{"formula": "hydroxylated α-cristobalite SiO2(101) with 4.9 single silanols per nm²", "case": "etch step (*NH)3SiF + HF(g) + NH3(g) → (*NH)2SiF2 + *NH2 + NH3(g) (HF breaking the Si-N back bond, with NH3 as the proton's relay; NH in place of three of the site's O neighbours), 1.63 nm² cell", "xc": "r2SCAN+rVV10", "remark": "not checked against measurements; a proton is already shared or passed in the adsorbed state", "total adsorption energy of both molecules before reaction, negative if bound [eV]": -1.61}